DFT results

Formula, Space group, Case, Theory, Remark, Result
"Si–Si bond-breaking reaction of NH4⁺/F⁻ with SiH(SiH3)2-SiH3, a cluster model for silicon, in water", -, "3 additional explicit water molecules, 1 M preassociated etchant, alternative associative pathway, not the lowest path found", ωB97M-V/SMD//B3LYP-D4, "this method missed its lab check; rough, as a constrained structure stands in for a saddle", Gibbs energy of activation at 25 °C taken as the largest increase from the reactants or any preceding minimum 120.3 kJ/mol
"amorphous multicomponent oxide with In, Ga and Zn cations in a mole ratio of 4:2:3", -, "O atom (bonded to 2 In, 1 Ga and 1 Zn; 2.83 Å from the defect) at an O vacancy (charge +2; the missing O was bonded to 4 In; nearest metals In at 2.3 Å, In at 2.3 Å, In at 2.6 Å, In at 2.6 Å and In at 3.3 Å)", HSE06 on r²SCAN geometries, "such values missed their lab check; a learned potential made the glass; the sign means little, as η is near 1", ¹⁷O quadrupole coupling constant (C_Q) -3.16 MHz
"hydroxylated α-Al2O3(0001), with 15.3 bridging OH per nm², after replacing 0.7 OH per nm² by F", -, "reaction OH(surface) + 1/2 F2(g) → F(surface) + 1/2 O2(g) + 1/2 H2(g), 1.37 nm² cell", HSE06//r²SCAN+rVV10, not checked against measurements, "avg. reaction energy, zero to current coverage -1.05 eV"
β-Si3N4(0001) with 6.0 NH2 and 6.0 NH per nm², -, "Ti atom (in C9H21O3Ti; bonded to 3 O, and to N of the surface) of the adsorbed product of the step N-H* + Ti(OiPr)4 → N-Ti(OiPr)3* + iPrOH, coverage 0.67 per nm²", r²SCAN on r²SCAN+rVV10 geometries, the product may have lower forms, Bader charge on Ti in the ground state 2.19 e
YAl3N4, "Cm, No. 8", "Zr-for-Y substitution (Zr_{Y}), chemically ordered alloy", r²SCAN with HSE06 band edges, a further charge may be stable; this method missed its lab check, upper limit of the stable charge-state range 1 e; lowest thermodynamically stable charge state 0.00 e
ZB InP, -, "H–Be complex (H_{i}–Be_{In}), charge 0, C3v symmetry, local vibrational mode: the 3rd highest of 7 found about its light atoms, a bend or wag of H across its bond to P, 2-fold degenerate", RPBE at r²SCAN's lattice, further local modes may be missing, harmonic wavenumber for a supercell of 64 lattice sites with single-k-point sampling 489 cm⁻¹
"SiO2(101) (α-cristobalite, single SiOH: 4.9 nm⁻²)", -, "C atom (in C9H24HfN3; bonded to 3 H and C; one of 3 alike) of the adsorbed product of the step O-H* + Hf(NEtMe)4 → O-Hf(NEtMe)3* + HNEtMe, areal coverage of 0.61 per square nanometer", r²SCAN+rVV10, the product may have lower forms, interatomic distance between bonded C and H atoms 1.09 Å; internuclear distance of the carbon-carbon bond 1.52 Å; height relative to the topmost heavy atom of the surface before adsorption 1.7 Å
"Ru(0001)-(2×2)-O surface (0.25 ML, hcp sites)", -, "reaction SiH3(NiPr2) → SiH3* + NiPr2* (dissociative adsorption), 1.01 nm² supercell", r²SCAN+rVV10, -, net charge of the reacting Si atom from Bader analysis of the transition state 2.48 e; net charge of the reacting N atom from Bader analysis of the transition state -1.01 e